Calculated properties

clean RuAl(110), surface Ru atom (bonded to H, 6 Al and 4 Ru; level with the adsorbate-free surface's top heavy atom; one of 2 alike) beside reacted HBr (split into Br (on Al and Ru) and H (on Ru)), at a coverage of 1.00/nm² | RPBE ΔSCF on r2SCAN+rVV10 geometries (remark: its lab check passed, but had no case like this; other products may be lower) | Ru 3d5/2 binding energy shift relative to the substrate peak -0.05 eV